At the mBEEF level, Al3BP3As (Pmm2) (-1.5% biaxial strain in the (001) plane) shows a volume of 18.1 Å³/atom. At the DFT-PBEsol level, monoclinic AgBiPb (C2/m) (remark: doubtful: the cells may differ in a second way, such as a distortion that only some of them made, so their differences needn't come from the stated change) shows a density of states within about 0.2 eV of the Fermi level of 0.295 states/eV per atom. According to DFT-HSE06, orthorhombic Hg₂S₆SeZn₅ (Imm2) has a volume of 22.0 Å³/atom. According to GFN1-xTB (tight binding), rhombohedral Al₂BGaP₄ (R3m) has a volume of 19.4 Å³/atom.